First-principles data

HSE06 on r²SCAN geometries predicts that an In atom (bonded to 5 O; 3.04 Å from the defect) at interstitial H (charge -1; as H on metal; nearest metals In at 1.7 Å, Ga at 2.6 Å, In at 2.8 Å, In at 3.0 Å and In at 3.4 Å) in indium gallium oxide (amorphous, 2 In per 1 Ga) (remark: such values missed their lab check, which had only other elements; a learned potential made the glass; usually not the lowest form at this charge; includes a lasting rearrangement of the glass) has a ¹¹⁵In quadrupolar coupling constant C_Q of -236 MHz.
r²SCAN gives an In atom (bonded to 6 O at 2.12 to 2.31 Å) in indium zinc oxide (amorphous, 5 In per 1 Zn) (defect-free, melt-quenched sample 4) (remark: such values missed their lab check, which had only other elements; a learned potential made the glass) a ¹¹⁵In quadrupolar coupling constant C_Q of 89 MHz and an electric field gradient asymmetry parameter of 0.37.
LAK on r²SCAN geometries predicts that an In atom (bonded to 6 O; 2.99 Å from the defect) at interstitial H (charge -1; as a hydroxyl; nearest metals In at 2.6 Å, In at 2.6 Å, In at 3.0 Å, In at 3.0 Å and Ga at 3.2 Å) in indium gallium oxide (amorphous, 3 In per 1 Ga) (remark: such values missed their lab check, which had only other elements; a learned potential made the glass; it may ionize in a larger cell; metals trap two of the electrons, and in HSE06 such forms are almost never as stable as charge +1; includes a lasting rearrangement of the glass) has a ¹¹⁵In quadrupolar coupling constant C_Q of -316 MHz.
HSE06 on r²SCAN geometries gives an In atom (bonded to 5 O; 2.80 Å from the defect) at two interstitial H from a split H2 (charge 0; as one H on metal and a hydroxyl; the metals nearest to either H are Zn at 1.7 Å, In at 2.1 Å, In at 2.6 Å, In at 2.8 Å and In at 2.9 Å) in indium zinc oxide (amorphous, 2 In per 1 Zn) (remark: such values missed their lab check, which had only other elements; a learned potential made the glass) a ¹¹⁵In quadrupolar coupling constant C_Q of 171 MHz.